Calculations on rhombohedral Fe$_{6}$Au$_{13}$Al$_{7}$ (R-3, rhombohedral) with GGA-PBE yield a magnetic moment per atom of 0.00 μB/atom.